[SevenNet-0 (machine-learned potential)] tetragonal HfZrO4 [I41/a], neutral vacancy on the Hf sublattice, 24-atom host supercell, chemical potentials taken from the elemental phases: defect formation enthalpy ΔH_f = 15.78 eV